First-principles data

Task: estimate the r2SCAN+rVV10 result for a Cl atom (bonded to 2 Zn of the surface) of the adsorbed product of the step MoO2Cl* → MoO2* + Cl* (earlier: MoO2Cl2 dissociates at its bond to Cl) on ZnO(10-10) (wurtzite, clean surface) (areal coverage of 0.75 per square nanometer) (remark: the product may have lower forms).
Answer: distance from Cl to the nearest surface Zn atom 2.33 Å, longest Cl–Zn bond length to the surface 2.34 Å and z coordinate relative to the highest non-hydrogen atom of the slab without adsorbate 1.9 Å